| formula | system | theory | remark | out-of-plane zero-field polarization of the structure in the film's middle (counted from cubic fluorite) [μC/cm²] | electric displacement field in the film's middle [μC/cm²] | out-of-plane strain in the film's middle (relative to the bulk at the same in-plane lattice) [%] |
|---|---|---|---|---|---|---|
| a shorted capacitor of polar (Pca21) Hf0.5Zr0.5O2 (111) between Pt(111) electrodes | 6 cation planes thick, ordered alloy, fcc Pt strained to fit the film, abrupt single-domain model, polarization counted from cubic fluorite, with 1/2 O removed for each outermost cation at its top interface, polarized toward the top interface | r2SCAN+rVV10 | not checked against measurements; an electrode reconstructed | 29.6 | 28.9 | 0.0 |